{"formula": "PdPt3", "sg": "Pmmm", "xc": "EAM (force field)", "bulk modulus B [GPa]": 282}
{"formula": "Pb4SSe2Te", "sg": "#47", "xc": "PBEsol", "bulk modulus B [GPa]": 53}